| formula | system | method | remark | result |
|---|---|---|---|---|
| Si(100)-(2×1):H,OH (one of each per dimer, OH at the same end of every dimer in a row) | band of the Si-H stretch of SiH bonded to three Si (2 modes per cell) at the reacting site before the step O-H* + O-MoO2Cl* → (O)2MoO2* + HCl (earlier: MoO2Cl2 binds at O-H and loses Cl as HCl), 1.2 nm² supercell | r2SCAN+rVV10 | - | bond length averaged over the stretching bonds 1.493 Å; k∥ (Cartesian, interatomic, along the bond) 16.1 eV/Å² |
| α-cristobalite SiO2(101) with a single-silanol density of 4.9 nm⁻² | band of the Si-O stretch of OH bonded to Si (mixed with the motion of the slab's own bonds; bend of OH bonded to Si; the higher in wavenumber of 2 such; 2 modes per cell) at the reacting site after the step O-H* + SiMe3(OEt) → O-SiMe2(OEt)* + CH4, 1.6 nm² supercell | PBEsol | the product may have lower forms | bond length averaged over the stretching bonds 1.625 Å |
| amorphous InGaZnO4 surface model (OH coverage = 6.9 nm⁻²) | band of the symmetric Si-O stretch of O bonded to C and Si (mixed with the O-C stretch of CH2 bonded to C and O; Ga-O stretch of O bonded to Ga and Si; one mode per cell) at the reacting site after the step O-H* + Si(OEt)4 → O-Si(OEt)3* + EtOH, 1.2 nm² supercell | PBEsol | one small patch, and a learned potential made the glass; the product may have lower forms | bond length averaged over the stretching bonds 1.647 Å |
| (0001) surface of β-Si3N4 bearing 6.0 NH2 and 6.0 NH per square nanometer | band of the Si-N stretch of NH2 bonded to Si (mixed with the motion of the slab's own bonds; the lower in wavenumber of 2 such; one mode per cell) at the reacting site before the step N-H* + N-Hf(NH2)3* → (N)2Hf(NH2)2* + NH3 (earlier: HfCl4 binds at N-H and loses Cl as HCl, then NH3 replaces the grafted group's Cl with NH2, releasing HCl (three times)), 1.5 nm² supercell | PBEsol | - | bond length averaged over the stretching bonds 1.754 Å |